(V_As + Cl) near the interface of cation-terminated In0.5Ga0.5As(001) with overlying Al2O3, 2.0 Å beneath interface 1 in In0.5Ga0.5As, upper cation-terminated (001) In0.5Ga0.5As–Al2O3 interface by DFT-HSE06 (remark: one site in one model; a metastable level; this method missed its lab check) => transition level above valence band of In0.5Ga0.5As (+1/0) 0.34 eV